Calculated properties

We ran r2SCAN molecular dynamics on the recoil ejection of S from the surface of initially adsorbate-free Ru(0001) slab with S added at an areal density of 1.3 nm⁻² (6.482 eV S recoil perpendicular to and away from the surface, outermost site, 3 S–Ru surface bonds, cell area 0.76 nm², 0 K, one run) and found that its height of the S atom above its initial position at 8.76 fs is 0.53 Å, its height of the S atom above its initial position at 19.39 fs is 1.06 Å, its height of the S atom above its initial position at 33.94 fs is 1.58 Å, its height of the S atom above its initial position at 51.18 fs is 2.01 Å and its height of the S atom above its initial position at 80.8 fs is 2.54 Å.